Computed values

m-hafnium dioxide, fluorine on the oxygen site, ground-state configuration in each charge state | hybrid DFT (HSE06) (remark: not checked against measurements) | lowest principal value of the elastic dipole (positive if it expands the crystal) (charge -1, Fermi level at the valence band top) -0.7 eV | middle principal value of the elastic dipole (positive if it expands the crystal) (charge -1, Fermi level at the valence band top) 3.6 eV | highest principal value of the elastic dipole (positive if it expands the crystal) (charge -1, Fermi level at the valence band top) 10.5 eV
4H-SiC [P63mc], N on Si's site next to a vacancy of Si, in the lowest form on its migration path | DD-r2SCAN (remark: the supercell may bias an open shell's anisotropy; not checked against measurements) | lowest principal value of the elastic dipole (positive if it expands the crystal) (charge -2, Fermi level at the valence band top) -21.0 eV | middle principal value of the elastic dipole (positive if it expands the crystal) (charge -2, Fermi level at the valence band top) -9.6 eV | highest principal value of the elastic dipole (positive if it expands the crystal) (charge -2, Fermi level at the valence band top) -6.5 eV